Relaxed structures from a DFT study of these cases:
- atomic Cl on the W(100) surface; 1.2 Cl atoms/nm²
- subsurface interstitial Cl under the W(100) surface; 1.2 Cl atoms/nm²

They can include metastable forms, forms that only their symmetry keeps from distorting, and reference structures, such as a clean host or a free molecule. Many lattices were held, and may come from another functional. Learned potentials proposed many of the starting structures, and made any amorphous part.

A slab (1 Cl and 56 W atoms), relaxed in rev-vdW-DF2 with the first 16 atoms held:
57
Lattice="8.9724 0 0 0 8.9724 0 0 0 23" pbc="T T F"
W 2.243 0 5.5
W 6.729 0 5.5
W 0 2.243 5.5
W 4.486 2.243 5.5
W 2.243 4.486 5.5
W 6.729 4.486 5.5
W 0 6.729 5.5
W 4.486 6.729 5.5
W 0 0 7.086
W 4.486 0 7.086
W 2.243 2.243 7.086
W 6.729 2.243 7.086
W 0 4.486 7.086
W 4.486 4.486 7.086
W 2.243 6.729 7.086
W 6.729 6.729 7.086
W 2.245 0.001 8.663
W 6.731 -0.001 8.661
W 4.485 2.243 8.663
W 8.971 2.244 8.661
W 2.247 4.486 8.661
W 6.731 4.487 8.661
W 4.482 6.73 8.66
W 8.971 6.728 8.661
W 0.002 0 10.247
W 4.487 -0.001 10.248
W 2.242 2.244 10.248
W 6.727 2.243 10.247
W 6.728 6.728 10.25
W 0.002 4.487 10.25
W 4.487 4.487 10.253
W 2.242 6.729 10.253
W 6.744 0 11.813
W 4.472 2.245 11.826
W 8.958 2.243 11.813
W 2.256 4.489 11.823
W 6.745 4.484 11.82
W 4.473 6.727 11.822
W 8.957 6.732 11.821
W 2.257 8.97 11.826
W 2.202 2.249 13.416
W 6.699 2.247 13.419
W 0.025 4.487 13.421
W 4.545 4.488 13.435
W 2.184 6.728 13.436
W 6.705 6.728 13.42
W 0.03 8.969 13.418
W 4.527 8.967 13.416
W 2.495 0.039 14.901
W 6.962 0.044 14.882
W 4.235 2.204 14.901
W 8.74 2.2 14.882
W 2.512 4.467 14.889
W 4.219 6.745 14.889
W 6.987 4.515 14.951
W 8.715 6.703 14.951
Cl 7.852 5.609 17.02

A slab (1 Cl and 56 W atoms), relaxed in rev-vdW-DF2 with the first 16 atoms held:
57
Lattice="8.9724 0 0 0 8.9724 0 0 0 23" pbc="T T F"
W 2.243 0 5.5
W 6.729 0 5.5
W 0 2.243 5.5
W 4.486 2.243 5.5
W 2.243 4.486 5.5
W 6.729 4.486 5.5
W 0 6.729 5.5
W 4.486 6.729 5.5
W 0 0 7.086
W 4.486 0 7.086
W 2.243 2.243 7.086
W 6.729 2.243 7.086
W 0 4.486 7.086
W 4.486 4.486 7.086
W 2.243 6.729 7.086
W 6.729 6.729 7.086
W 2.242 -0.001 8.662
W 6.727 0 8.661
W 0.002 2.243 8.662
W 4.488 2.243 8.662
W 2.241 4.485 8.661
W 6.727 4.487 8.66
W 0.001 6.729 8.66
W 4.489 6.73 8.66
W 4.483 0.002 10.25
W 6.731 2.245 10.248
W 4.486 4.487 10.249
W 2.243 6.728 10.249
W 8.971 8.97 10.248
W 2.246 2.241 10.25
W 0 4.484 10.252
W 6.729 6.731 10.252
W 6.709 0.006 11.815
W 0.02 2.237 11.815
W 4.503 2.254 11.823
W 2.239 4.484 11.813
W 6.715 4.49 11.822
W 0.014 6.726 11.822
W 4.49 6.73 11.813
W 2.226 8.961 11.823
W 4.443 0.01 13.423
W 2.286 2.232 13.423
W 6.774 2.259 13.415
W 4.459 4.501 13.442
W 8.956 4.47 13.419
W 2.27 6.713 13.443
W 6.744 6.747 13.419
W 8.927 8.957 13.416
W 6.482 0.084 14.892
W 0.246 2.16 14.891
W 4.753 2.296 14.904
W 2.05 4.442 14.868
W 6.593 4.516 14.929
W 0.135 6.701 14.929
W 4.679 6.772 14.868
W 1.977 8.919 14.904
Cl 7.848 5.609 16.834

A slab (1 Cl and 56 W atoms), relaxed in rev-vdW-DF2 with the first 16 atoms held:
57
Lattice="8.9724 0 0 0 8.9724 0 0 0 23" pbc="T T F"
W 2.243 0 5.5
W 6.729 0 5.5
W 0 2.243 5.5
W 4.486 2.243 5.5
W 2.243 4.486 5.5
W 6.729 4.486 5.5
W 0 6.729 5.5
W 4.486 6.729 5.5
W 0 0 7.086
W 4.486 0 7.086
W 2.243 2.243 7.086
W 6.729 2.243 7.086
W 0 4.486 7.086
W 4.486 4.486 7.086
W 2.243 6.729 7.086
W 6.729 6.729 7.086
W 2.243 0.013 8.656
W 6.729 0.004 8.669
W 4.49 2.243 8.669
W 8.969 2.243 8.669
W 2.243 4.473 8.656
W 6.729 4.482 8.669
W 4.5 6.729 8.656
W 8.959 6.729 8.656
W 2.243 6.729 10.097
W 2.243 2.243 10.246
W 6.73 6.729 10.246
W 4.488 0.001 10.269
W 8.971 0.002 10.268
W 6.729 2.243 10.266
W 4.488 4.485 10.269
W 8.971 4.484 10.268
W 2.243 0.015 11.842
W 6.728 0.023 11.849
W 4.51 2.243 11.85
W 8.949 2.243 11.849
W 2.243 4.471 11.842
W 6.728 4.463 11.849
W 4.502 6.729 11.843
W 8.958 6.729 11.84
Cl 2.245 6.729 12.742
W 2.244 2.243 13.347
W 6.731 6.729 13.347
W 6.727 2.243 13.52
W 0.005 4.491 13.542
W 0.005 8.967 13.542
W 4.479 4.493 13.551
W 4.48 8.966 13.551
W 0.126 2.243 14.909
W 4.365 2.244 14.906
W 6.732 4.609 14.907
W 6.734 8.848 14.907
W 2.257 6.73 15.013
W 2.233 0.347 15.094
W 2.232 4.14 15.094
W 4.844 6.73 15.1
W 8.638 6.729 15.087

A slab (1 Cl and 56 W atoms), relaxed in rev-vdW-DF2 with the first 16 atoms held:
57
Lattice="8.9724 0 0 0 8.9724 0 0 0 23" pbc="T T F"
W 2.243 0 5.5
W 6.729 0 5.5
W 0 2.243 5.5
W 4.486 2.243 5.5
W 2.243 4.486 5.5
W 6.729 4.486 5.5
W 0 6.729 5.5
W 4.486 6.729 5.5
W 0 0 7.086
W 4.486 0 7.086
W 2.243 2.243 7.086
W 6.729 2.243 7.086
W 0 4.486 7.086
W 4.486 4.486 7.086
W 2.243 6.729 7.086
W 6.729 6.729 7.086
W 8.957 2.236 8.602
W 4.407 2.261 8.645
W 0.016 6.651 8.636
W 2.294 8.966 8.647
W 2.244 4.484 8.704
W 6.722 4.533 8.656
W 4.501 6.744 8.682
W 6.725 8.971 8.665
W 6.442 2.432 10.191
W 0.192 8.688 10.175
W 4.5 0.022 10.279
W 2.263 2.268 10.313
W 0.026 4.517 10.3
W 4.487 4.547 10.299
W 2.303 6.722 10.297
W 6.758 6.74 10.282
Cl 8.345 1.611 10.879
W 6.719 8.952 11.83
W 2.319 0.054 11.914
W 4.497 2.312 11.929
W 2.309 4.531 11.949
W 0.057 6.771 11.916
W 4.538 6.781 11.877
W 6.813 4.537 11.951
W 0.331 2.717 12.5
W 0.076 0.095 13.474
W 4.553 0.069 13.494
W 6.79 2.281 13.547
W 4.555 4.58 13.509
W 2.334 6.769 13.506
W 6.757 6.781 13.507
W 2.48 2.206 13.709
W 0.044 4.889 13.778
W 4.569 7.019 14.982
W 2.302 8.762 15.027
W 6.753 8.851 14.959
W 4.679 2.563 15.074
W 0.12 2.693 15.096
W 2.407 4.338 15.065
W 6.736 4.299 15.064
W 0.052 7.181 15.071

A slab (1 Cl and 56 W atoms), relaxed in rev-vdW-DF2 with the first 16 atoms held:
57
Lattice="8.9724 0 0 0 8.9724 0 0 0 23" pbc="T T F"
W 2.243 0 5.5
W 6.729 0 5.5
W 0 2.243 5.5
W 4.486 2.243 5.5
W 2.243 4.486 5.5
W 6.729 4.486 5.5
W 0 6.729 5.5
W 4.486 6.729 5.5
W 0 0 7.086
W 4.486 0 7.086
W 2.243 2.243 7.086
W 6.729 2.243 7.086
W 0 4.486 7.086
W 4.486 4.486 7.086
W 2.243 6.729 7.086
W 6.729 6.729 7.086
W 6.741 0.073 8.64
W 4.475 2.195 8.647
W 2.173 4.473 8.643
W 6.722 4.501 8.61
W 8.97 2.247 8.695
W 0.047 6.737 8.651
W 4.492 6.725 8.672
W 2.254 8.962 8.676
W 4.237 4.3 10.19
W 6.912 6.993 10.195
W 2.239 2.19 10.286
W 6.747 2.214 10.292
W 0.032 4.468 10.304
W 2.261 6.712 10.277
W 0.052 8.969 10.29
W 4.501 8.956 10.278
Cl 6.148 5.075 10.948
W 4.464 6.734 11.822
W 4.525 2.146 11.913
W 0.039 2.18 11.907
W 2.287 4.451 11.899
W 0.092 6.69 11.924
W 2.268 8.938 11.858
W 6.762 8.971 11.91
W 7.193 3.999 12.553
W 6.799 6.648 13.412
W 2.251 2.178 13.5
W 4.575 4.358 13.483
W 2.331 6.742 13.538
W 4.491 8.89 13.527
W 0.042 8.95 13.537
W 0.384 4.538 13.74
W 6.614 1.921 13.844
W 8.893 2.249 14.921
W 2.36 8.904 14.946
W 4.222 2.225 15.047
W 2.623 4.633 15.047
W 4.704 6.455 14.988
W 8.805 6.795 15.043
W 6.673 8.583 15.026
W 7.039 4.63 15.101
